Calculated properties

monoclinic CdAtCl (C2) by PET-MAD-S 1.6 (machine-learned potential) => ΔE_mix vs. I-42d CdAt2 and I-42d CdCl2 7.34 meV per atom